compound & symmetry & case & theory & remark & result \\
\hline
GaAl3N4 & Cm & - & r²SCAN & - & highest polar longitudinal frequency 883 cm-1 \\
BaCaPb & Pnma & electron transport & HSE06 + SOC & - & highest power factor over relaxation time (with a coefficient of at least 100 microvolt per K, 300 K) 3.4 ×10¹⁰ W/(m K² s); highest power factor over relaxation time (with a coefficient of at least 100 microvolt per K, 600 K) 9.5 ×10¹⁰ W/(m K² s) \\
AgCd$_{2}$GaS$_{4}$ & I$\bar{4}$2m & valence-band holes & r2SCAN + SOC & - & Seebeck coefficient at 900 K (doping 1e+18 per cm³) 795 μV/K; Seebeck coefficient at 900 K (doping 1e+19 per cm³) 598 μV/K; Seebeck coefficient at 900 K (doping 1e+20 per cm³) 401 μV/K; Seebeck coefficient at 900 K (doping 1e+21 per cm³) 209 μV/K \\
CuGaOS & P2$_{1}$/c & - & r2SCAN + SOC & The undoped crystal's own electrons and holes change the coefficient by 10 μV/K or more up to 10¹⁹ per cm³ at 600 K and up to 10²⁰ at 900 K, and the second set's often at heavier doping and lower temperature too. Those values, of which some even have their sign reversed, hang on the gap, and on giving electrons and holes the same relaxation time. r2SCAN usually makes a gap too narrow. HSE06 gives these bands a gap of 1.33 eV & undoped Seebeck coefficient with scattering by density of states (300 K) -664 μV/K; undoped Seebeck coefficient with scattering by density of states (600 K) -309 μV/K; undoped Seebeck coefficient with scattering by density of states (900 K) -202 μV/K \\
SrZn$_{2}$As$_{2}$ & P$\bar{3}$m1 & electron transport & r2SCAN + SOC & The undoped crystal's own electrons and holes change the coefficient by 10 μV/K or more up to 10¹⁸ per cm³ at 900 K, and the second set's often at heavier doping and lower temperature too. Those values hang on the gap, and on giving electrons and holes the same relaxation time. r2SCAN usually makes a gap too narrow. HSE06 gives these bands a gap of 1.05 eV & Seebeck coefficient at 300 K (doping 1e+18 per cm³) -400 μV/K; Seebeck coefficient at 300 K (doping 1e+19 per cm³) -204 μV/K; Seebeck coefficient at 300 K (doping 1e+20 per cm³) -45 μV/K; Seebeck coefficient at 300 K (doping 1e+21 per cm³) -31 μV/K \\
Ba3SnTe4 & P4/mmm & - & r2SCAN and r2SCAN+rVV10 & has imaginary modes & electronic permittivity 9.31; refractive index 3.05; birefringence 0.565; reflectance below the gap 0.256; electronic polarisability 57.0 Å³ per formula unit; highest polar longitudinal frequency 150 cm-1 \\
TlPt$_{2}$Se$_{3}$ & P$\bar{3}$m1 & - & HSE06 + SOC & - & undoped carriers of each sign (600 K) 1.2e+16 per cm³; undoped carriers of each sign (900 K) 5.5e+17 per cm³ \\
Chevrel-phase Mo$_{3}$S$_{4}$ & - & Mo 3d XPS peak, reference: molybdenum, in space group 229 & r²SCAN & - & binding energy from the Fermi level 227.58 eV; binding energy shift -0.32 eV; initial state part of the shift -0.15 eV; screening part of the shift -0.16 eV \\